First-principles data

Crystal  Space group  System  Functional  Remark  Result
clean ruthenium (0001) surface  -  reaction NMe2* → NMe* + CH3* (ligand's decomposition on a metal; following HNMe2 → NMe2* + H), 1.01 nm² supercell  RPBE//r²SCAN+rVV10  a lower path may exist  Ea 1.43 eV; reverse barrier 2.22 eV
cobalt disilicide  Fm-3m  fluorite lattice, [100] tensile loading under constant 4 GPa hydrostatic confinement, all other strains free to relax, stress and strain as increments from the hydrostatic preload  DFT-r2SCAN  run without spin, though a magnetic state lies lower at the highest stress; past the first instability in r2SCAN  transverse strain ε⊥ orthogonal to [010] and the load under an applied tensile strain of 15% -4.9 %; transverse strain ε⊥ orthogonal to [010] and the load under an applied tensile strain of 17.5% -5.6 %; transverse strain ε⊥ orthogonal to [010] and the load under an applied tensile strain of 20% -6.2 %; transverse strain ε⊥ orthogonal to [010] and the load under an applied tensile strain of 22.5% -6.7 %; transverse strain ε⊥ orthogonal to [010] and the load under an applied tensile strain of 25% -7.1 %; transverse strain ε⊥ orthogonal to [010] and the load under an applied tensile strain of 27.5% -7.5 %